Simulation summary

| crystal | symmetry | system | method | result | expt. |
|---|---|---|---|---|---|
| platinum monogermanide | No. 198 | - | rMGGAC | density of states within about 0.2 eV of the Fermi level 0.314 states/eV per atom | - |
| yttrium titanium nitride YTiN$_2$ | No. 166 | - | DFT-HSE06 | density of states within about 0.2 eV of the Fermi level 0.249 states/eV per atom; mean Fermi velocity 7.331 10⁵ m/s | - |
| CrB-type scandium monosilicide | No. 63 | - | LDA (VWN) | density of states within about 0.2 eV of the Fermi level 0.545 states/eV per atom; mean Fermi velocity 4.027 10⁵ m/s | - |
| Mg-Ag-Al compound MgAgAl$_4$ | No. 12 | +1.6% biaxial strain parallel to (001) | DFT (LDA) | density of states within about 0.2 eV of the Fermi level 0.374 states/eV per atom | - |
| Sc-Cd-Ni compound ScCdNi$_4$ | No. 216 | - | r2SCAN+rVV10 | density of states within about 0.2 eV of the Fermi level 0.624 states/eV per atom | - |
| Co2Sn3 | P-3m1 | on the lattice of Co2In3 | AM05 | density of states within about 0.2 eV of the Fermi level 0.485 states/eV per atom | - |
| Ca2AuPd | P4/mmm | - | DFT-r2SCAN | density of states within about 0.2 eV of the Fermi level 0.439 states/eV per atom; mean Fermi velocity 6.890 10⁵ m/s; Drude plasma energy (mean over directions) 5.570 eV; Drude plasma energy (in the basal plane) 5.499 eV; Drude plasma energy (along c) 5.709 eV; resistivity times mean free path, ρλ (mean over directions) 14.10 10⁻¹⁶ Ω m² | - |
| MnCo2Sn | Fm-3m | +1.5% biaxial strain in the (001) plane | DFT-HSE06 | density of states within about 0.2 eV of the Fermi level 0.554 states/eV per atom; spin polarisation near the Fermi level -60.72 %; largest spin moment on one atom 4.120 μB | unstrained MnCo2Sn (L2_1, Fm-3m): ordered moment = 3.6 μB (for Mn) |
| Co-Al compound CoAl$_3$ | No. 123 | - | BEEF-vdW | density of states within about 0.2 eV of the Fermi level 0.476 states/eV per atom; mean Fermi velocity 5.676 10⁵ m/s; shear modulus (Hill average) 30.12 GPa; Young's modulus (Hill average) 82.73 GPa; elastic constant C11 211.4 GPa; elastic constant C12 70.47 GPa | - |
| iridium carbide IrC | No. 194 | keeping the IrB lattice | DFT-HSE06 | density of states within about 0.2 eV of the Fermi level 0.613 states/eV per atom | - |
| HfMo5 | P4/mmm | - | DFT-r2SCAN | density of states within about 0.2 eV of the Fermi level 0.500 states/eV per atom; shear modulus (Hill average) 105.6 GPa; Young's modulus (Hill average) 274.7 GPa; elastic constant C11 425.1 GPa; elastic constant C12 140.4 GPa; elastic constant C13 141.1 GPa | - |
| Sr2NiCu | Amm2 | - | DFT-PBEsol | density of states within about 0.2 eV of the Fermi level 0.587 states/eV per atom; mean Fermi velocity 4.109 10⁵ m/s; shear modulus (Hill average) 17.63 GPa; Young's modulus (Hill average) 44.57 GPa; Drude plasma energy (mean over directions) 3.573 eV; resistivity times mean free path, ρλ (mean over directions) 19.27 10⁻¹⁶ Ω m² | - |
| GePb$_5$C$_2$ | No. 156 | - | DFT-PBEsol | density of states within about 0.2 eV of the Fermi level 0.320 states/eV per atom | - |
| LaSc2Zn | P4/mmm | - | r2SCAN+D3(BJ)-ATM | density of states within about 0.2 eV of the Fermi level 1.181 states/eV per atom | - |
| Rh-Ir-Al compound Rh$_3$IrAl$_4$ | No. 123 | - | DFT-PBEsol | density of states within about 0.2 eV of the Fermi level 0.297 states/eV per atom; shear modulus (Hill average) 113.5 GPa; Young's modulus (Hill average) 290.8 GPa; elastic constant C11 352.5 GPa; elastic constant C12 154.4 GPa; elastic constant C13 156.3 GPa | - |
| Hf-Ti-Mo-Co compound HfTiMoCo | No. 99 | - | optB88-vdW | density of states within about 0.2 eV of the Fermi level 0.996 states/eV per atom; mean Fermi velocity 2.800 10⁵ m/s; spin polarisation near the Fermi level -6.33 %; largest spin moment on one atom 0.213 μB | - |